Q: What does HSE06 give for substitutional N at the O site in a-InGaZnO with In:Ga:Zn = 1:1:2 (at the oxygen site bound to gallium at 1.84 and 1.88 Å and to zinc at 1.97 Å before defect formation) (remark: a learned potential made the glass; not checked against measurements, and a related check on crystals missed; a single hole may be bound too weakly; one site in one model; includes a lasting rearrangement of the glass)?
A: The trap depth E_c − E_t (+1/0) is 0.40 eV and the trap level E_t − E_v (+1/0) is 2.11 eV.

Task: estimate the HSE06 on r²SCAN geometries result for 1/6[11-2](111) slip in carborundum (SiC) [F-43m, no. 216] (glide set, on the plane adjacent to a pre-existing intrinsic stacking fault, as in twinning) (remark: not checked against measurements; the cell has little or no gap).
Answer: unstable stacking-fault energy with the perfect crystal as zero, atoms relaxed only normal to the slip plane 3138 mJ/m² and GSFE at full slip relative to the perfect crystal, out-of-plane relaxation only -10.7 mJ/m²

Q: What does r²SCAN with a full core hole give for an O atom (neighbours In at 2.06 Å (which has 4 O), Zn at 2.10 Å (4 O), In at 2.19 Å (6 O), In at 2.32 Å (5 O)) in In-Ga-Zn oxide (amorphous, 5:1:6 metal atomic ratio) (melt-quench model no. 4, without defects, 1 eV smearing, energy calibration from the experimental ZnO peak position) (remark: not checked against measurements; a learned potential made the glass)?
A: The σ_peak (O K-edge absorption, 1st of 2 peaks) is 0.83 Mb and the O K-edge absorption cross section at the 2nd of 2 peaks is 0.85 Mb.

Task: estimate the r2SCAN result for vacancy-mediated nitrogen diffusion on the oxygen sublattice in quartz (silicon(IV) oxide) [P3221, no. 154] (path: the lowest for long-range travel along one line, charge -1) (remark: a rival form or path lies close; not checked against measurements).
Answer: migration energy E_m at ΔV/V_0 = -1.5% (hydrostatic) 4.604 eV, migration energy E_m at ΔV/V_0 = +1.5% (hydrostatic) 4.656 eV, migration barrier E_m (ε_biaxial = -2%, (001) plane) 4.441 eV, migration barrier E_m (ε_biaxial = +2%, (001) plane) 4.787 eV, E_m under [100] uniaxial stress at -1% strain (most favourable orientation) 4.525 eV and E_m under [100] uniaxial stress at +1% strain (most favourable orientation) 4.632 eV

Q: What does RPBE on rescaled r²SCAN geometries give for a free-standing 0.62 nm thick (010) film of TiSi2 [Fddd] (with a the shortest axis and c the longest, 9 atomic layers, both faces Si-terminated and cut 0.72 Å above the next Ti layer, with 4.9 Cl atoms/nm² adsorbed in an ordered layer on the top face, 300 K, current along [100]) (remark: not checked against measurements)?
A: The ballistic conductance per unit width is 2.49 G₀/nm, the area-specific ballistic conductance G_bal/A is 0.310 ×10¹⁵ S/m², the conductance per unit cross section relative to bulk in the ballistic limit is 0.468, the σ/σ_bulk in the constant relaxation time approximation with τ = τ_bulk is 0.246 and the fraction of the adsorbate-free film's ballistic conductance along the same lattice direction is 0.627.

Q: What does B2GP-PLYP-D3(BJ)//ωB97X-D3(BJ) give for gas-phase dissociative attachment (e + Zn(OH)2 → OH + Zn(OH)⁻) (remark: not checked against measurements)?
A: The E_th (thermochemical, 0 K) is 2.68 eV.

Q: What does r²SCAN + spin-orbit coupling give for Pt2ZrIn [Fm-3m] (r2SCAN structure) (remark: the lattice has imaginary phonons at 295 K in one or more functionals)?
A: The average Fermi velocity is 6.55 ×10⁵ m/s.

Q: What does r²SCAN-D4//ωB97X-D3(BJ) give for the abstraction reaction TiI4 + H → TiI3 + HI in the gas phase (remark: the same calculation in ωB97M-V missed its lab check on transition metals' reaction enthalpies)?
A: The enthalpy of reaction at 298 K is -39.1 kJ mol⁻¹.

Task: estimate the r²SCAN with a full core hole result for an O atom (neighbours Ga at 1.86 Å (which has 4 O), Zn at 1.97 Å (3 O), In at 2.06 Å (5 O); 2.23 Å from the defect) at an O vacancy (charge 0; the missing O was bonded to 2 Ga and 1 Zn; nearest metals In at 2.1 Å, Zn at 2.1 Å, Ga at 2.2 Å, Ga at 2.9 Å and In at 3.2 Å) in amorphous InGaZnO4 (a-InGaZnO4) (broadening of 1 eV, energy axis shifted so the ZnO peak matches experiment) (remark: such values missed their lab check; a learned potential made the glass).
Answer: oxygen K-edge XAS onset (0.25 Mb cross-section threshold) 531.40 eV, O K-edge absorption centroid position in the 528–548 eV window 538.16 eV, position of the 1st of 4 absorption peaks at the O K edge 533.5 eV, O K-edge NEXAFS peak energy (2nd peak out of 4) 536.7 eV, energy of the 3rd of 4 absorption maxima at the oxygen K edge 543.7 eV and energy of the 4th of 4 peaks in the oxygen K-edge X-ray absorption spectrum 546.3 eV

Task: estimate the r2SCAN result for a vacancy of O next to a vacancy of O in HfZrO4 [Pc] (polar orthorhombic phase, Hf and Zr in alternate (001) planes, charge +2, on the O site with 2 Hf at 2.04 to 2.13 Å and 1 Zr at 2.17 Å and the O site with 2 Hf at 2.12 to 2.24 Å and 2 Zr at 2.15 to 2.26 Å, atom: O with 2 Hf at 2.09 to 2.72 Å and 2 Zr at 2.12 to 2.30 Å, 2.3 Å from the defect) (remark: the vacancy's electrons may be shared out unevenly).
Answer: ground-state Bader charge of O -1.37 e and Δq_Bader(O) relative to the pristine bulk -0.05 e

Task: estimate the PBEsol result for C-substituted Pca2₁ HfO2, 3.12% of cation sites (zero external stress, random alloy modelled by one Hf31CO64 SQS).
Answer: tr(ε^S)/3 (static, relative) 21.5, long-axis (a) static dielectric constant, strain-clamped 19.6, b-axis static k value at fixed strain 22.7 and static dielectric constant parallel to the polarization axis c at constant strain 22.3

Task: estimate the r2SCAN result for H interstitial in amorphous In-Ga-Zn-O (In:Ga:Zn = 1:4:1) (total charge +1, hydroxyl with metal–O distances 1.97 Å (Ga), 2.15 Å (In), 2.21 Å (Zn), H lying 1.74 Å from the nearest other O) (remark: a learned potential made the glass; this method's wavenumbers just missed their lab check).
Answer: ω(O-H), harmonic stretch 3112 1/cm, r(O–H) 0.997 Å and Bader charge on H 0.63 e

Q: What does PBEsol give for a single Mo adatom on Cu(100) with Co in a quarter of its top layer (remark: the same calculation in r2SCAN+rVV10 missed its lab check on metal adatoms; functionals disagree on its spin; the added element's arrangement is assumed)?
A: The adsorption energy relative to the free atom (negative = bound) is -4.373 eV.

Q: What does r²SCAN+rVV10 on rev-vdW-DF2 geometries give for an ordered monolayer of the phosphonic acid C6H6F9O3P (R-PO(OH)2 → RPO3H* + ½ H2, R = 1H,1H,2H,2H-perfluorohexyl) on clean tungsten (110) surface (3.54 molecules/nm², 1 per cell) (remark: this kind of calculation missed its lab check; such changes were mostly too negative)?
A: The coating-induced work function change is -1.16 eV.

Task: estimate the harmonic transition-state theory on RPBE//rev-vdW-DF2 result for AlH(CH3)Cl* → Al(CH3)Cl* + H* on Al/Rh-terminated RhAl(110).
Answer: log10(k_1/s⁻¹), forward step, T = 200 °C 13.0, log10(k_1/s⁻¹), forward step, T = 300 °C 13.0, log10(k_1/s⁻¹), forward step, T = 400 °C 13.0, log10 of the reverse reaction rate per site in s⁻¹ at unit coverages and 300 °C 12.9 and log10 of the reactive sticking coefficient at 300 °C 0.0

Task: estimate the HSE06 at r²SCAN's lattice result for a carbon–boron defect pair (C_i–B_Si) in diamond cubic elemental silicon [Fd-3m, no. 227] (charge +1, C3v symmetry, local vibrational mode: the 2nd highest of 2) (remark: the structure may be metastable in r2SCAN).
Answer: harmonic mode frequency ω (64-site supercell, Brillouin zone sampled at one point) 621 1/cm

Task: estimate the ωB97M-V/C-PCM//B3LYP-D4 result for the aqueous cleavage of the Si-O bond of SiF3-OSi(CH3)3 (a cluster model of a silylated oxide or low-k film) by F⁻ (3 further explicit waters, etchant at 1 mol/L, associative path) (remark: this method missed its lab check).
Answer: activation free energy at 25 °C (largest rise from the reactants or any earlier minimum) 48.0 kJ mol⁻¹ and log10(k_Eyring/s⁻¹) per bond at 25 °C with 1 mol/L etchant 4.4

Q: What does r²SCAN on r²SCAN+rVV10 geometries give for a C atom (in C5MoO5; bonded to O and Mo; one of 2 alike) of the adsorbed product of the step Mo(CO)6 → Mo(CO)5* + CO* on bare Mo(110) surface (adsorption density 0.89 nm⁻²) (remark: the product may have lower forms)?
A: The ground-state Bader charge of C is 0.91 e, the C Bader charge (core-hole state, incl. hole charge) is 0.27 e and the Bader electrons gained by the adsorbate upon core-hole creation (overestimates the charge transfer) is 0.95.

Task: estimate the CCSD(T)//ωB97X-D3(BJ) result for the gas-phase dissociative ionization e⁻ + B2(OH)4 → HOB(OH)B(O)OH + H⁺ + 2 e⁻ (parent molecule: tetrahydroxydiboron) (remark: not checked against measurements).
Answer: E_th (thermochemical, 0 K) 18.22 eV

Task: estimate the rev-vdW-DF2 result for the reaction Ru(C6H6)(chd)* → Ru(cyclo[CH2CHCHCHCHCH])(C6H6)* + H* on Ru(0001) precovered with 7.5 O per nm² (1.59 nm² cell, chd: 1,3-cyclohexadiene) (remark: this method missed its lab check on clean surfaces' barriers; any barrier to entering the layer is left out).
Answer: transition-state energy referenced to the vapour-phase reactant -0.15 eV

Q: What does r²SCAN + defect scattering theory give for palladium on a lattice site (PdNb) in columbium (Nb) [Im-3m, no. 229]?
A: The residual resistivity per atomic percent in the dilute limit is 2.57 μΩ cm per at.%.

Task: estimate the rev-vdW-DF2 result for Mo(NH)Cl(ad) → Mo(NH)(ad) + Cl(ad) on β-Mo2N(001) (Mo/N-terminated).
Answer: r(Mo···Cl) of the scissile bond in the transition structure 3.03 Å, modulus of the imaginary harmonic frequency of the transition structure on a rigid slab 43 1/cm, net Bader charge of the adsorbate at the transition state -0.85 e and ZPE correction to the forward barrier -0.01 eV

Q: What does r2SCAN give for an O atom (bonded to 4 In; 3.28 Å from the defect) at interstitial H (charge -1; as a hydroxyl; nearest metals In at 2.7 Å, In at 2.7 Å, In at 2.9 Å, In at 3.1 Å and Zn at 3.1 Å) in a-InZnO (In:Zn = 1:1) (remark: such values missed their lab check; a learned potential made the glass; it may ionize in a larger cell; metals trap two of the electrons, and in HSE06 such forms are almost never as stable as charge +1; includes a lasting rearrangement of the glass)?
A: The ¹⁷O C_Q is -1.12 MHz and the asymmetry η_Q of the quadrupole coupling tensor is 0.49.

Q: What does r²SCAN+rVV10 give for In-doped wurtzite ZnO with In on 4.17% of cation sites and charge-compensating vacancies on 2.08% of cation sites (zero external stress, single Zn45In2O48 SQS cell, concerted ferroelectric switching via layered hexagonal geometry) (remark: not checked against measurements)?
A: The polarisation switching barrier is 84.6 meV per formula unit, the ΔE between final and initial polarization states, E_final − E_initial, with dopants kept on their original sites is 0.1 meV per formula unit and the switched charge density along c divided by two (P_s) is 82.0 μC/cm2.

Q: What does PBE0-D3(BJ)//ωB97X-D3(BJ) give for the gas-phase ion-pair formation e⁻ + Rh(EtCp)2 → Rh(EtCp)⁺ + EtCp⁻ + e⁻ (remark: not checked against measurements)?
A: The E_th (thermochemical, 0 K) is 8.41 eV.

Task: estimate the r²SCAN ΔSCF result for substitutional phosphorus on the oxygen site (PO) in corundum (aluminium oxide) (charge +1, atom: Al with 5 O at 1.74 to 2.28 Å and 1 P at 2.20 Å, 2.2 Å from the defect) (remark: such values missed their lab check, which had only other elements).
Answer: Al 2p core-electron binding energy shift (ΔCEBE) relative to the pristine lattice 0.12 eV, Al 2p BE shift due to initial-state effects, relative to the perfect lattice 0.35 eV and final-state term of the Al 2p CLS (referenced to the defect-free bulk) -0.23 eV

Q: What does scalar-relativistic ωB97M-V give for an isolated pair of neutral Fe and Os atoms (lowest electronic state found, relative to the separate atoms) (remark: not checked against measurements)?
A: The interaction potential at an internuclear distance of 0.7 Å is 708.0 eV, the interaction potential at an internuclear distance of 0.8 Å is 394.7 eV and the interaction potential at an internuclear distance of 0.9 Å is 227.0 eV.

Task: estimate the CCSD(T)//ωB97X-D3(BJ) result for gaseous In(OAc) (name: (acetato)indium) (remark: not checked against measurements).
Answer: vertical ionization potential 9.06 eV, IE_ad 8.85 eV, electron affinity (vertical) 0.15 eV, adiabatic electron affinity (AEA) 0.20 eV and vertical electron detachment energy of the anion 0.39 eV

Task: estimate the optB88-vdW//rev-vdW-DF2 result for a (10-11) slab of WAl5 [P6322, no. 182] (outer planes as cut: Al/Al/Al/Al at depths of 0.0/0.3/0.6/0.9 Å, number 1 by rising energy of 2 such terminations, which differ deeper down) (remark: not checked against measurements).
Answer: workfunction 4.5 eV

Q: What does HSE06 ΔSCF give for the mean line of the regular Si atoms inside the Si in a stack of Al2O3 on Si(001) (remark: one small model of the interface)?
A: The binding-energy separation between the Si 2p core level and the VBM of Si (calibrated with one measured line) is 99.17 eV.

Task: estimate the transition-state theory on CCSD(T)//PBE0-D3(BJ) result for the gas-phase reaction AlH2(iBu) → AlH + isobutane (remark: not checked against measurements).
Answer: log10(k∞/s⁻¹) at 200 °C -18.9, log10(k∞/s⁻¹) at 300 °C -13.1 and log10(k∞/s⁻¹) at 400 °C -9.1

Task: estimate the PBEsol at r²SCAN's lattice result for a hydrogen–vacancy defect pair (H_i–V_O) in disilicon dinitride oxide (Si2N2O) [Cmc21, no. 36] (charge +1, Cs symmetry, local vibrational mode: the 2nd highest of 2, a bend or wag of H across its bonds to Si and Si, in a phonon gap) (remark: its lab check passed, but had no case like this; the H fills the vacancy).
Answer: harmonic frequency 806 1/cm